r2SCAN predicts that rhombohedral ordered Cd0.8Zn0.2O in R3m, #160 has a Cd phonon band center of 120 cm⁻¹, a Zn phonon band center of 157 cm⁻¹ and an O phonon band center of 401 cm⁻¹.
r2SCAN predicts that tetragonal Si3C in P-4m2, #115 has an average phonon frequency of 417 cm⁻¹, a Debye temperature from the mean lattice vibrational frequency of 801 K, a maximum phonon gap of 0 cm⁻¹, a vibrational zero-point energy of 77.6 meV per atom and a specific heat cv at 298 K of 0.734 J g⁻¹ K⁻¹.
r2SCAN gives monoclinic RuO5P in C2/c, #15 a Ru phonon band center of 268 cm⁻¹, a P phonon band center of 614 cm⁻¹ and an O phonon band center of 503 cm⁻¹.
r2SCAN+U predicts that tetragonal IrCoBiO6 in P4_2nm, #102 has an average phonon frequency of 350 cm⁻¹, a Debye temperature from the mean lattice vibrational frequency of 672 K, a maximum phonon gap of 67 cm⁻¹, a vibrational zero-point energy of 65.2 meV per atom and a specific heat cv at 298 K of 0.311 J g⁻¹ K⁻¹.
r2SCAN predicts that Cs2AgF4 in Cmce has a Cs phonon band center of 63 cm⁻¹, an Ag phonon band center of 151 cm⁻¹ and a F phonon band center of 205 cm⁻¹.
r2SCAN predicts that monoclinic Sr3P3N7 in P2/c, #13 has a Sr phonon band center of 132 cm⁻¹, a P phonon band center of 576 cm⁻¹ and a N phonon band center of 590 cm⁻¹.
r2SCAN+rVV10 predicts that rhombohedral ZnRb4Sb2 in R-3m, #166 has a Rb phonon band center of 61 cm⁻¹, a Zn phonon band center of 131 cm⁻¹ and a Sb phonon band center of 82 cm⁻¹.
r2SCAN+rVV10 gives monoclinic SnHgS in P2_1/m, #11 an average phonon frequency of 110 cm⁻¹, a Debye temperature from the mean lattice vibrational frequency of 210 K, a maximum phonon gap of 54 cm⁻¹, a vibrational zero-point energy of 20.4 meV per atom and a specific heat cv at 298 K of 0.206 J g⁻¹ K⁻¹.
r2SCAN+rVV10 gives tetragonal ordered MgTe0.2Se0.8 in I-4m2, #119 a Mg phonon band center of 245 cm⁻¹, a Te phonon band center of 98 cm⁻¹ and a Se phonon band center of 134 cm⁻¹.
r2SCAN+rVV10 predicts that orthorhombic Bi2CaS4 in Pnma, #62 has a Ca phonon band center of 155 cm⁻¹, a Bi phonon band center of 78 cm⁻¹ and a S phonon band center of 201 cm⁻¹.
r2SCAN+U predicts that tetragonal NiMg14SrO16 in P4/mmm, #123 has a Sr phonon band center of 216 cm⁻¹, a Mg phonon band center of 324 cm⁻¹, a Ni phonon band center of 221 cm⁻¹ and an O phonon band center of 418 cm⁻¹.
r2SCAN+rVV10 predicts that TcCl3 in R-3m has a Tc phonon band center of 215 cm⁻¹ and a Cl phonon band center of 208 cm⁻¹.
r2SCAN predicts that ortho-II YBCO6.5 has an average phonon frequency of 266 cm⁻¹, a Debye temperature from the mean lattice vibrational frequency of 511 K, a maximum phonon gap of 52 cm⁻¹, a vibrational zero-point energy of 49.5 meV per atom and a specific heat cv at 298 K of 0.403 J g⁻¹ K⁻¹.
r2SCAN gives hexagonal Ru7Ta in P-6m2, #187 a Ta phonon band center of 132 cm⁻¹ and a Ru phonon band center of 182 cm⁻¹.
r2SCAN gives tetragonal AlCo4Fe3 in P4/mmm, #123 a Fe phonon band center of 239 cm⁻¹, a Co phonon band center of 230 cm⁻¹ and an Al phonon band center of 323 cm⁻¹.
r2SCAN predicts that Ba2CuF6 in Cmce has a Ba phonon band center of 102 cm⁻¹, a Cu phonon band center of 220 cm⁻¹ and a F phonon band center of 245 cm⁻¹.
r2SCAN+rVV10 predicts that monoclinic rhodium(IV) fluoride in P2_1/c, #14 has a Rh phonon band center of 264 cm⁻¹ and a F phonon band center of 338 cm⁻¹.
r2SCAN gives BaFe2P2 in I4/mmm an average phonon frequency of 208 cm⁻¹, a Debye temperature from the mean lattice vibrational frequency of 398 K, a maximum phonon gap of 23 cm⁻¹, a vibrational zero-point energy of 38.6 meV per atom and a specific heat cv at 298 K of 0.363 J g⁻¹ K⁻¹.
r2SCAN gives monoclinic SrGeS2 in Pm, #6 a Sr phonon band center of 116 cm⁻¹, a Ge phonon band center of 141 cm⁻¹ and a S phonon band center of 210 cm⁻¹.
r2SCAN gives BaAg5 in P6/mmm a Ba phonon band center of 75 cm⁻¹ and an Ag phonon band center of 94 cm⁻¹.
r2SCAN predicts that Ag3GeP7 in P21/m has an Ag phonon band center of 95 cm⁻¹, a Ge phonon band center of 154 cm⁻¹ and a P phonon band center of 309 cm⁻¹.
r2SCAN predicts that NASICON-type Hf2Na4Ge3O12 has a Na phonon band center of 154 cm⁻¹, a Hf phonon band center of 163 cm⁻¹, a Ge phonon band center of 312 cm⁻¹ and an O phonon band center of 436 cm⁻¹.
r2SCAN gives tetragonal InMg2AgS4 in I-42m, #121 an Ag phonon band center of 68 cm⁻¹, a Mg phonon band center of 255 cm⁻¹, an In phonon band center of 126 cm⁻¹ and a S phonon band center of 245 cm⁻¹.
r2SCAN+U predicts that monoclinic NiBi12O20 in C2, #5 has a Bi phonon band center of 100 cm⁻¹, a Ni phonon band center of 246 cm⁻¹ and an O phonon band center of 350 cm⁻¹.
r2SCAN predicts that Pr4O4Se3 in Amm2 has a Pr phonon band center of 138 cm⁻¹, an O phonon band center of 392 cm⁻¹ and a Se phonon band center of 127 cm⁻¹.
r2SCAN+U gives triclinic CaFe2P4O14 in P-1, #2 a Ca phonon band center of 159 cm⁻¹, a Fe phonon band center of 253 cm⁻¹, a P phonon band center of 643 cm⁻¹ and an O phonon band center of 520 cm⁻¹.
r2SCAN gives tetragonal chromium(II) hydride in I4/mmm, #139 a Cr phonon band center of 195 cm⁻¹ and a H phonon band center of 1039 cm⁻¹.
r2SCAN+rVV10 gives tetragonal thorium oxide telluride in P4/nmm, #129 a Th phonon band center of 108 cm⁻¹, an O phonon band center of 348 cm⁻¹ and a Te phonon band center of 114 cm⁻¹.
r2SCAN+rVV10 predicts that orthorhombic dineodymium tritelluride in Pnma, #62 has a Nd phonon band center of 101 cm⁻¹ and a Te phonon band center of 102 cm⁻¹.
r2SCAN gives AgRhS2 in P21/m an Ag phonon band center of 83 cm⁻¹, a Rh phonon band center of 205 cm⁻¹ and a S phonon band center of 313 cm⁻¹.
r2SCAN+rVV10 gives orthorhombic MnSbSe2Br in Pnma, #62 a Mn phonon band center of 134 cm⁻¹, a Sb phonon band center of 104 cm⁻¹, a Se phonon band center of 137 cm⁻¹ and a Br phonon band center of 100 cm⁻¹.
r2SCAN predicts that Tb3Mn3Ga2Si in P-62m has a Tb phonon band center of 101 cm⁻¹, a Mn phonon band center of 151 cm⁻¹, a Ga phonon band center of 152 cm⁻¹ and a Si phonon band center of 246 cm⁻¹.